First-principles data

zinc-blende GaAs, point defect Gd_Ga, neutral by HSE06 (partly with r²SCAN force constants) + T-matrix and Boltzmann transport (remark: the same calculation in r2SCAN missed its lab check; from a small supercell, whose images affect the defect strongly) => critical defect concentration for a 10% drop in κ_L at 300 K 2.6e+18 per cm³, critical defect concentration for a 50% drop in κ_L at 300 K 7e+19 per cm³
rutile SnO2, vacant O lattice site, charge +2, no free-carrier scattering, averaged over directions by HSE06 (partly with r²SCAN force constants) + T-matrix and Boltzmann transport (remark: the same calculation in r2SCAN missed its lab check on dopants that give free carriers; the defect's scattering is probably a little low; a lower structure may have been missed; this charge state may not be the stable one) => critical defect concentration for a 10% drop in κ_L at 300 K 2.5e+19 per cm³, critical defect concentration for a 50% drop in κ_L at 300 K 3.4e+20 per cm³
4H-SiC, point defect B_i, 4H polytype, charge +3, no free-carrier scattering, averaged over directions by PBEsol (partly with r²SCAN force constants) + T-matrix and Boltzmann transport (remark: the same calculation in r2SCAN missed its lab check on dopants that give free carriers; the defect's scattering is probably a little low; from a small supercell, whose images affect the defect strongly) => critical defect concentration for a 10% drop in κ_L at 300 K 1.8e+19 per cm³, critical defect concentration for a 50% drop in κ_L at 300 K 5.3e+20 per cm³
cubic diamond (C), point defect O_i, neutral by r²SCAN + T-matrix and Boltzmann transport (remark: this method missed its lab check; rough, as an atom is too loosely held to be harmonic) => critical defect concentration for a 10% drop in κ_L at 300 K 3.8e+18 per cm³, critical defect concentration for a 50% drop in κ_L at 300 K 5.6e+19 per cm³
ZnInGaO4 in R3m, Er on Zn's site, ordered model, charge +1, no free-carrier scattering, averaged over directions by HSE06 (partly with r²SCAN force constants) + T-matrix and Boltzmann transport (remark: the same calculation in r2SCAN missed its lab check on dopants that give free carriers; the defect's scattering is probably a little low; the real, disordered material conducts heat much less well) => critical defect concentration for a 10% drop in κ_L at 300 K 2.1e+19 per cm³, critical defect concentration for a 50% drop in κ_L at 300 K 5.4e+20 per cm³
zinc-blende InP, point defect C_P, charge -1, no free-carrier scattering by PBEsol (partly with r²SCAN force constants) + T-matrix and Boltzmann transport (remark: the same calculation in r2SCAN missed its lab check on dopants that give free carriers; the defect's scattering is probably a little low) => critical defect concentration for a 10% drop in κ_L at 300 K 1.5e+19 per cm³, critical defect concentration for a 50% drop in κ_L at 300 K 2.6e+20 per cm³
zinc-blende ZnSe in F-43m, Be on Zn's site, neutral by PBEsol (partly with r²SCAN force constants) + T-matrix and Boltzmann transport (remark: the same calculation in r2SCAN missed its lab check; a lower structure may have been missed; this charge state may not be the stable one) => critical defect concentration for a 10% drop in κ_L at 300 K 7.2e+19 per cm³
diamond-cubic Ge, point defect Ta_Ge, charge -1, 2 unpaired electrons, no free-carrier scattering by PBEsol (partly with r²SCAN force constants) + T-matrix and Boltzmann transport (remark: the same calculation in r2SCAN missed its lab check on dopants that give free carriers; leaves out scattering by the defect's spin or reorientation; from a small supercell, whose images affect the defect strongly; the host's gap nearly or wholly closes in this functional; sensitive to a small gap between the defect's levels) => critical defect concentration for a 10% drop in κ_L at 300 K 5.3e+18 per cm³, critical defect concentration for a 50% drop in κ_L at 300 K 1.2e+20 per cm³
cubic BAs in F-43m, Fe on B's site, neutral, 1 unpaired electron by r²SCAN + T-matrix and Boltzmann transport (remark: this method missed its lab check; leaves out scattering by the defect's spin or reorientation; rough, as its spin state depends on the k-points) => critical defect concentration for a 10% drop in κ_L at 300 K 3.5e+17 per cm³, critical defect concentration for a 50% drop in κ_L at 300 K 3.7e+18 per cm³
zinc-blende BP, point defect H_i, charge +1, no free-carrier scattering by r²SCAN + T-matrix and Boltzmann transport (remark: this method missed its lab check on dopants that give free carriers; rough, as an atom is too loosely held to be harmonic; its structure depends on the supercell's size) => critical defect concentration for a 10% drop in κ_L at 300 K 3.8e+18 per cm³, critical defect concentration for a 50% drop in κ_L at 300 K 7.2e+19 per cm³
c-BN, point defect P_i, charge +1, no free-carrier scattering by r²SCAN + T-matrix and Boltzmann transport (remark: this method missed its lab check on dopants that give free carriers; the defect's scattering is probably a little low) => critical defect concentration for a 10% drop in κ_L at 300 K 2.6e+18 per cm³, critical defect concentration for a 50% drop in κ_L at 300 K 3.3e+19 per cm³
zinc-blende InAs in F-43m, point defect C_As, charge -1, no free-carrier scattering by HSE06 (partly with r²SCAN force constants) + T-matrix and Boltzmann transport (remark: the same calculation in r2SCAN missed its lab check on dopants that give free carriers; the defect's scattering is probably a little low) => critical defect concentration for a 10% drop in κ_L at 300 K 2.8e+19 per cm³, critical defect concentration for a 50% drop in κ_L at 300 K 4.5e+20 per cm³
monoclinic HfO2, point defect Sc_Hf, charge -1, no free-carrier scattering, averaged over directions by PBEsol (partly with r²SCAN force constants) + T-matrix and Boltzmann transport (remark: the same calculation in r2SCAN missed its lab check on dopants that give free carriers; the defect's scattering is probably a little low; the host's anharmonic force constants fit less well than usual) => critical defect concentration for a 10% drop in κ_L at 300 K 1.6e+20 per cm³
wurtzite GaN in P63mc, point defect F_N, neutral, F relaxed off the site, like an interstitial beside a vacancy, averaged over directions by r²SCAN + T-matrix and Boltzmann transport (remark: this method missed its lab check; rough, as an atom is too loosely held to be harmonic) => critical defect concentration for a 10% drop in κ_L at 300 K 2.1e+18 per cm³, critical defect concentration for a 50% drop in κ_L at 300 K 3.6e+19 per cm³
zinc-blende Ge0.5Si0.5, point defect Au_Ge, ordered model, charge -1, no free-carrier scattering by HSE06 (partly with r²SCAN force constants) + T-matrix and Boltzmann transport (remark: the same calculation in r2SCAN missed its lab check on dopants that give free carriers; rough, as its electronic state depends on the k-points; the real, disordered material conducts heat much less well; the force constants are rough) => critical defect concentration for a 10% drop in κ_L at 300 K 4.2e+17 per cm³, critical defect concentration for a 50% drop in κ_L at 300 K 1.2e+19 per cm³
alpha-Al2O3 in R-3c, point defect Sc_Al, neutral, averaged over directions by PBEsol (partly with r²SCAN force constants) + T-matrix and Boltzmann transport (remark: the same calculation in r2SCAN missed its lab check) => critical defect concentration for a 10% drop in κ_L at 300 K 7.8e+19 per cm³